Calculations on the SbOBr⁻ + Br dissociation channel of electron attachment to an isolated SbOBr2 molecule with r2SCAN-D4//ωB97X-D3(BJ) (remark: not checked against measurements) yield a thermochemical threshold Eth(0 K) of -0.66 eV.
Calculations on an O atom (bonded to 1 In and 3 Zn at 1.88 to 2.16 Å) in amorphous InGaZnO4 generated with a cooling rate of 270 K/ps (pristine, quenched model 4) with LAK on r2SCAN geometries (remark: such values missed their lab check; a learned potential made the glass) yield a ¹⁷O quadrupolar coupling constant C_Q of 2.30 MHz.
Calculations on a substitutional ruthenium impurity at the silicon site in 4H-silicon carbide (substitutional site 2b, coordination number 4 with C ligands, mean bond length at the site 1.89 Å) with r2SCAN (remark: the spin is unsure) yield a m_loc(Ru), q = -1, PAW-sphere projection of 0.43 Bohr magnetons.
Calculations on an oxygen self-interstitial adjacent to an oxygen self-interstitial in bixbyite indium oxide (Ia-3, No. 206) (charge +1, spin 1/2, about C1 symmetry, nucleus: In with 6 O at 2.09 to 2.23 Å, 2.2 Å from the atom with the most spin) with DD-PBE0 on HSE06 geometries yield a ¹¹⁵In nuclear quadrupole coupling constant of 221 MHz and a Voronoi spin population of the atom of -0.002 electrons.
With rev-vdW-DF2, we obtain for W(CH3)(ads) → W(CH2)(ads) + H(ads) on Si-terminated tetragonal WSi2(112) (remark: this method missed its lab check; the barrier may be too low, as DFT didn't follow the whole path) a forward barrier Ea,fwd, referenced to the adsorbed reactant of 0.74 eV.
With r2SCAN+rVV10, we obtain for the reaction Hf(MeCp)2Me(OMe) → Hf(MeCp)2(OMe)* + Me* (Hf(MeCp)2Me(OMe) = methoxo(methyl)bis(methylcyclopentadienyl)hafnium) at a full inhibitor layer of 3-hexyne (bound by hexyne → C6H9* + ½ H2; 3.4 per nm²) on bare W(110) (1.48 nm² cell) (remark: not checked against measurements) an ETS relative to the separated reactants of 2.38 eV, an Ea from the adsorbed state of 3.12 eV and an ETS(inhibited) − ETS(uninhibited), each at its best site of 5.46 eV.
Calculations on an O atom (bonded to 1 In, 1 Ga and 1 Zn; to 1 In, 1 Ga and 2 Zn without the defect; 3.41 Å from the defect) at interstitial H (charge -1; as H on metal; nearest metals Zn at 1.7 Å, In at 1.9 Å, Zn at 2.5 Å, In at 2.9 Å and Zn at 3.2 Å) in amorphous In-Ga-Zn-O (In:Ga:Zn = 1:1:4) with LAK on r2SCAN geometries (remark: such values missed their lab check; a learned potential made the glass; usually not the lowest form at this charge) yield a ¹⁷O quadrupolar coupling constant C_Q of 3.87 MHz.
Calculations on the etch step (*Ge)2(*SiH)SiF + HF(g) + H2O(g) → (*Ge)(*SiH)SiF2 + *GeH + H2O(g) (HF breaking the Si-Ge back bond, with H2O as the proton's relay; Ge in place of two of the site's Si neighbours) on silicon (100)-(2×1) with a single hydrogen on each dimer atom (1.18 nm² slab cell) with r2SCAN+rVV10 (remark: the saddle covers only a later part of the step) yield a zero-point vibrational energy correction to the barrier from the adsorbed state of -0.10 eV and a zero-point vibrational energy correction to the TS energy, with separated reactants as the zero of energy of 0.08 eV.